Calculations on O-vacancy defect near the interface of an amorphous HfO$_{2}$ film on amorphous In$_{3}$GaZn$_{2}$O$_{8}$ (0.5 Å from interface 1 in a-In$_{3}$GaZn$_{2}$O$_{8}$, coordinated by 1 Ga, 1 Hf and 1 Zn) with TASK (remark: one site in one model; the glass itself may hold the carrier; a lower structure may be missing; the same calculation in HSE06 missed its lab check) yield a (+2/0) charge transition level above the a-In$_{3}$GaZn$_{2}$O$_{8}$ VBM of 0.96 eV.
With HISS, we obtain for W_In defect near the interface between amorphous Al$_{2}$O$_{3}$ and the amorphous In$_{3}$GaZn$_{2}$O$_{8}$ beneath it (6.5 angstroms inside the In$_{3}$GaZn$_{2}$O$_{8}$ (amorphous) from interface 1) (remark: one site in one model; the glass itself may hold the carrier; the same calculation in HSE06 missed its lab check) a (+3/+2) charge transition level above the a-In$_{3}$GaZn$_{2}$O$_{8}$ VBM of 2.49 eV.